Simulation summary

Task: estimate the PBEsol ΔSCF on r2SCAN+rVV10 geometries result for a Hf atom (in C6H16HfN2; bonded to 2 N, and to 3 O of the surface) of the adsorbed product of the step O-H* + O-Hf(NEtMe)3* → (O)2Hf(NEtMe)2* + HNEtMe (earlier: Hf(NEtMe)4 binds at O-H and loses NEtMe as HNEtMe) on hydroxylated (-111) surface of monoclinic HfO2 with 2.3 terminal and 2.3 bridging OH groups per nm² (adsorbed at an areal density of 0.76/nm²) (remark: its lab check passed, but had no case like this; the product may have lower forms; less sure for a transition metal in a compound).
Answer: core-level Hf 4f7/2 binding-energy shift (relative to the substrate's own line) -0.71 eV